DFT results

formula, space group, case, functional, remark, result, lab value
UB12, Fm-3m, "(001) surface, 11.1 Å film", r²SCAN+rVV10, -, E_surf 4.35 J m⁻², -
LuSeO₃Cl, Pnma, "(010)-oriented surface, thickness t = 3.4 Å", HISS, -, ionization potential 8.62 eV, -
CuZrF6, C2/m, "(001) surface, 12.4 Å film", DFT-PBEsol, -, E_surf 0.16 J m⁻², -
NiAs-type CoS, P6₃/mmc, "(10-10)-oriented surface, thickness t = 8.6 Å", HISS, -, work function φ 5.33 eV, "CoS (P63/mmc): work function = 4.21 eV (powder, UPS)"
elpasolite Cs₂NaErCl₆, -, -, DFT-PBEsol, "doubtful: the cells may be in different spin or electronic states, so their differences needn't come from the stated change", mean density of states in a window of roughly ±0.4 eV centred on EF 0.568 states/eV per atom, -
CaCu5-type SrPt₅, -, "neutral V_Pt center (6-fold site), supercell of 36 atoms", rMS-RPBEl, -, mean density of states in a window of roughly ±0.4 eV centred on EF 0.704 states/eV per atom, -
MoPt2Ag, P4/mmm, -, EAM (force field), -, B0 156 GPa, -
Y₆Rh₅Cu, Cmmm, "(010)-oriented surface, thickness t = 21.5 Å", DFT-r2SCAN, -, average nearest-neighbor distance 2.906 Å; distance between the top and bottom atomic planes of the slab 19.53 Å; minimum atomic pair distance r_min 2.771 Å, -
LiAgMoO₄, I-4, "(100)-oriented surface, thickness t = 7.6 Å", DFT-HSE06, -, computed E_gap 4.39 eV, -
Ti₂MoPd, P4/mmm, "Re_Mo center, 1 of 8 replaced", DFT-r2SCAN, -, mean density of states in a window of roughly ±0.4 eV centred on EF 0.678 states/eV per atom, -
RhCoP, P4/nmm, "neutral V_Co center, supercell of 24 atoms", PBEsol+DMFT, -, max. long-lived d moment (PM state) 0.276 Bohr magnetons; max. instantaneous d moment 1.393 Bohr magnetons, -
Ti₈Si, I4/mmm, "(100)-oriented surface, thickness t = 4.3 Å", WC, doubtful: it includes the strain energy of another functional's geometry, E_surf 2.31 J m⁻², -
Mo₅Ge₃C, P6₃/mcm, "N_C center, 1 of 4 replaced", DFT (LDA), -, mean density of states in a window of roughly ±0.4 eV centred on EF 0.724 states/eV per atom, -
Fe5Co, P2/m, -, DFT-r2SCAN, -, cell volume per atom 11.5 Å³/atom, -
Al₃B₂As₅, I-4m2, "neutral V_Al center (site 1 of 2), supercell of 50 atoms", DFT-PBEsol, -, computed electronic gap between occupied and empty levels 0.000 eV, -
Ba3Zn4Ge2, C2/m, "(010) surface, 8.8 Å film", DFT-PBEsol, -, work function φ 2.80 eV, -